PdPtGe2 [P2_1/m] (-1.5% [010] uniaxial strain) was studied in DFT (PBEsol), where its a equals 5.771 Å, its unit cell dimension b equals 3.590 Å, its unit-cell parameter c equals 6.165 Å, its ρ equals 11.62 g/cm³, its mean nearest-neighbour distance equals 2.489 Å and its distance from palladium to the closest atom in its first coordination shell equals 2.483 Å.
Ge3HfO8 [Immm] (+1.5% [010] uniaxial strain) was studied in DFT (PBEsol), where its a equals 5.926 Å, its unit cell dimension b equals 6.440 Å, its unit-cell parameter c equals 6.494 Å, its ρ equals 7.027 g/cm³, its mean nearest-neighbour distance equals 1.911 Å and its distance from oxygen to the closest atom in its first coordination shell equals 1.889 Å.
body-centered cubic Sr was studied in DFT (PBE), where its a equals 4.751 Å, its ρ equals 2.713 g/cm³ and its mean nearest-neighbour distance equals 4.115 Å. Measurements on it find a = 4.87 Å (γ, cI2, above 605 °C) and a density of 2.52 g/cm³ (γ, bcc, high-temperature phase, actual measurement temperature unclear).
MoTaS4 [Cm] (ε_biax = +0.75% in the (100) plane) was studied in PBE+D3(BJ), where its a equals 11.88 Å, its unit cell dimension b equals 3.258 Å, its unit-cell parameter c equals 5.653 Å, its ρ equals 6.229 g/cm³, its mean nearest-neighbour distance equals 2.426 Å and its distance from molybdenum to the closest atom in its first coordination shell equals 2.420 Å.
Pt3TiSi3Ge [Pm] (-1% [010] uniaxial strain) was studied in DFT (PBE), where its a equals 5.611 Å, its unit cell dimension b equals 3.593 Å, its unit-cell parameter c equals 6.312 Å, its ρ equals 10.31 g/cm³, its mean nearest-neighbour distance equals 2.466 Å and its distance from platinum to the closest atom in its first coordination shell equals 2.421 Å.
Within DFT (PBE), Al5In2As5Sb2 [R3m] (ε_biax = +2% in the (0001) plane) is found to have an a of 4.332 Å, a unit-cell parameter c of 72.01 Å, a ρ of 4.184 g/cm³, a mean nearest-neighbour distance of 2.536 Å, a distance from antimony to the closest atom in its first coordination shell of 2.670 Å and a maximum distance from Sb to its first-shell neighbors of 2.854 Å.
tetragonal scheelite BiVO4 [I41/a] (started as I41/a) was studied in DFT (PBE), where its a equals 5.171 Å, its unit-cell parameter c equals 11.77 Å, its ρ equals 6.837 g/cm³, its mean nearest-neighbour distance equals 1.859 Å and its shortest distance between bismuth and a neighbouring atom equals 2.453 Å. In experiments on it, a = 5.147, c = 11.722 Å (tetragonal scheelite type). In experiments on BiVO4 (pucherite, Pbcn), the density is 6.57 g/cm³ (calculated from X-ray cell).
Sn3HfO8 [C2/m] (ε_biax = +2.4% in the (001) plane) was studied in DFT (PBEsol), where its a equals 9.795 Å, its unit cell dimension b equals 6.585 Å, its unit-cell parameter c equals 4.637 Å, its ρ equals 7.358 g/cm³, its mean nearest-neighbour distance equals 2.068 Å and its distance from hafnium to the closest atom in its first coordination shell equals 2.081 Å.
CuGaSiO4 [C2/m] was studied in DFT (r2SCAN), where its a equals 10.20 Å, its unit cell dimension b equals 5.607 Å, its unit-cell parameter c equals 4.984 Å, its ρ equals 5.249 g/cm³, its mean nearest-neighbour distance equals 1.764 Å and its angle between the a and c axes of the conventional cell equals 90.22 °.
Within DFT (PBEsol), Li2AgHF2 [P-3m1] (+3% biaxial strain in the (0001) plane) is found to have an a of 2.993 Å, a unit-cell parameter c of 8.016 Å, a ρ of 4.293 g/cm³, a mean nearest-neighbour distance of 2.110 Å, a distance from hydrogen to the closest atom in its first coordination shell of 2.092 Å and a maximum distance from H to its first-shell neighbors of 2.092 Å.
Within DFT (PBE), AlMn2O4 [Imma] is found to have an a of 6.070 Å, a unit cell dimension b of 6.072 Å, a unit-cell parameter c of 8.059 Å, a ρ of 4.491 g/cm³, a mean nearest-neighbour distance of 1.866 Å and a distance from manganese to the closest atom in its first coordination shell of 1.995 Å.
Within DFT (PBE), SnSi2 [Imm2] is found to have an a of 4.137 Å, a unit cell dimension b of 12.41 Å, a unit-cell parameter c of 5.870 Å, a ρ of 3.854 g/cm³, a mean nearest-neighbour distance of 2.455 Å and a shortest distance between tin and a neighbouring atom of 2.595 Å.
In3ScO6 [P-3m1] was studied in DFT (PBE), where its a equals 3.543 Å, its unit-cell parameter c equals 12.55 Å, its ρ equals 5.905 g/cm³, its mean nearest-neighbour distance equals 2.143 Å, its distance from oxygen to the closest atom in its first coordination shell equals 2.046 Å and its maximum distance from O to its first-shell neighbors equals 2.277 Å.
Ta2ScLuSe8 [Cm] (ε_biax = -3% in the (010) plane) was studied in DFT (PBE), where its a equals 18.72 Å, its unit cell dimension b equals 5.117 Å, its unit-cell parameter c equals 6.647 Å, its ρ equals 6.338 g/cm³, its mean nearest-neighbour distance equals 2.520 Å and its distance from selenium to the closest atom in its first coordination shell equals 2.348 Å.
Within DFT (PBE), ordered W0.75Mo0.25O3 [P4] (ε_biax = +1.5% in the (001) plane) is found to have an a of 5.371 Å, a ρ of 6.010 g/cm³, a mean nearest-neighbour distance of 1.830 Å, a distance from molybdenum to the closest atom in its first coordination shell of 1.727 Å and a maximum distance from Mo to its first-shell neighbors of 1.916 Å.
Within DFT (PBEsol), MgCdAsCl [R3m] (pressure: 1 GPa) is found to have an a of 4.366 Å, a unit-cell parameter c of 19.55 Å, a ρ of 3.813 g/cm³, a mean nearest-neighbour distance of 2.522 Å and an average Mg-site bond length (3 nearest neighbors) of 2.536 Å.